Calculations on gaseous Nb(NtBu)Cl3⁻ (doublet, anion of: (tert-butylimido)trichloroniobium) with ωB97X-D3(BJ) yield a widest Cl–Nb–N angle of 116 °.